{"formula": "amorphous Al2O3 with 7.2 OH per nm²", "case": "F atom (bonded to Si; F-Si 1.63 Å) of intact adsorbed SiF4, coverage 0.90 per nm²", "xc": "r2SCAN+rVV10", "remark": "one small patch, and a learned potential made the glass; the surface is metastable, as it has a lower form; a bond of the surface opens", "height along the surface normal, measured from the adsorbate-free slab's topmost heavy atom [Å]": 1.7}
{"formula": "dehydrated a-SiO₂ (strained, exposed Si sites, 1.4 free OH nm⁻²)", "case": "Cl atom (in Cl5Ta; bonded to Ta; Cl-Ta 2.26 Å) of reacted TaCl5 (inserted into a surface Si-O bond), coverage 0.69 per nm²", "xc": "r2SCAN+rVV10", "remark": "one small patch, and a learned potential made the glass; the surface is metastable, as it has a lower form; other products may be lower", "height along the surface normal, measured from the adsorbate-free slab's topmost heavy atom [Å]": -0.4}